First-principles data

## PbAs (space group P-3m1)
PET-OMat-S (machine-learned potential) results
remark: doubtful: it includes the strain energy of another functional's geometry
heat of formation: 0.19 eV atom⁻¹

## CoNiPt2 (space group P-6m2)
SevenNet-l3i5 (machine-learned potential) results
heat of formation: -0.02 eV atom⁻¹

## Mo₂Ta₃CN₄ (space group #156)
r²SCAN results
heat of formation: -0.88 eV atom⁻¹

## SrCd3Al2 (space group P6/mmm)
r²SCAN+SOC results
heat of formation: -0.13 eV atom⁻¹

## Sc₅SeO₄ (space group #166)
GGA-PBEsol results
heat of formation: -2.67 eV atom⁻¹

## Ga₃AgBa (space group #107)
SCAN+rVV10 results
heat of formation: -0.44 eV atom⁻¹

## CoB₂PbO₆ (space group #148)
GGA-PBEsol results
remark: doubtful: the run may have ended in a false, metastable or unconverged electronic or spin state
heat of formation: -1.67 eV atom⁻¹

## SiGe3 (space group I-42d)
GGA-PBEsol results
heat of formation: 0.01 eV atom⁻¹

## Mn₃Hf₅ (space group #123)
GGA-PBEsol results
heat of formation: -0.10 eV atom⁻¹

## CuSrSF (space group #129)
HSE results
remark: doubtful: it includes the strain energy of another functional's geometry
heat of formation: -2.24 eV atom⁻¹

## SnGeSSe (space group #59)
GGA-PBEsol results
heat of formation: -0.35 eV atom⁻¹

## Ga₃AlTe₃Se (space group #8)
r²SCAN+D3(BJ) results
heat of formation: -0.50 eV atom⁻¹

## Hf₂Ga₂O₇ (space group #12)
BLYP results
remark: doubtful: it includes the strain energy of another functional's geometry
heat of formation: -2.67 eV atom⁻¹

## Bi2S2Te (space group I4/mmm)
WC results
remark: doubtful: it includes the strain energy of another functional's geometry
heat of formation: -0.22 eV atom⁻¹

## In5GaP3Sb3 (space group P3m1)
GGA-PBEsol results
heat of formation: -0.07 eV atom⁻¹

## CoBaC₂O₆ (space group #166), in the ferromagnetic phase
r²SCAN results
heat of formation: -1.88 eV atom⁻¹

## InCu₆V (space group #123)
r²SCAN results
remark: not the ground state
heat of formation: 0.08 eV atom⁻¹

## Cs4CrS4 (space group I-42m)
MACE-MPA-0+D3(BJ) (machine-learned potential) results
heat of formation: -1.10 eV atom⁻¹

## CuCaOS (space group #129)
SevenNet-0 (machine-learned potential) results
heat of formation: -1.12 eV atom⁻¹

## Pt5NiAg4 (space group P4/mmm)
MACE-MPA-0 (machine-learned potential) results
heat of formation: 0.02 eV atom⁻¹

## SnGeSe (space group P4/nmm)
GGA-PBEsol results
heat of formation: -0.07 eV atom⁻¹

## Sn₃Ge₇Pb₂ (space group #8)
r²SCAN results
heat of formation: 0.16 eV atom⁻¹

## SnSc₄GeSe₂ (space group #10)
GGA-PBEsol results
heat of formation: -1.20 eV atom⁻¹

## Ga3AlPSb3 (space group R3m)
r²SCAN results
heat of formation: -0.26 eV atom⁻¹